α-cristobalite SiO2(101) with 4.9 single silanols per nm², reaction O-H* + Si(nPr)(OMe)3 → O-Si(nPr)(OMe)2* + MeOH (first ligand exchange), 1.63 nm² cell; r2SCAN+rVV10; new Si-O bond length in the product: 1.63 Å; new H-O bond length in the product: 0.96 Å
dissociative electron capture by gaseous CrI3 to give CrI2 + I⁻; CCSD(T)//ωB97X-D3(BJ) (remark: not checked against measurements; some of this molecule's thresholds have a large triples correction); thermodynamic energy threshold E_thr at 0 K: -1.38 eV